Calculated properties

Calculations on lanthanum oxytelluride (space group P63/mmc, No. 194) with HSE06 hybrid DFT yield a calculated direct band gap of 1.94 eV, a calculated band gap with SOC of 1.65 eV and a calculated direct gap Eg,dir with spin-orbit coupling included of 1.65 eV.
With r2SCAN meta-GGA, we obtain for Sc3Au4Zn2In2 (space group P-3m1) a Sc 3d contribution to N(EF) in states per eV per Sc atom of 0.92, an Au 5d contribution to N(EF) in states per eV per Au atom of 0.073, a Zn 3d contribution to N(EF) in states per eV per Zn atom of 0.009, an In 5s contribution to N(EF) in states per eV per In atom of 0.042 and an In 5p contribution to N(EF) in states per eV per In atom of 0.52.
Calculations on Mg1 Ru2 Si1 (space group Cmcm, No. 63) with r2SCAN meta-GGA yield a real part of the dielectric function at 633 nm of -1.9 and an absorptive part ε2 of the complex permittivity for 633 nm light of 22.
With r2SCAN+U+rVV10 shifted to the HSE06 gap, we obtain for V2OF7 (space group Pc) an index of refraction for b-polarized light (589 nm) of 1.83, a real part of the refractive index at 589 nm with the electric field 30° off the a axis of 1.85 and an index of refraction at 589 nm for light polarized 46° from the c-axis of 1.96.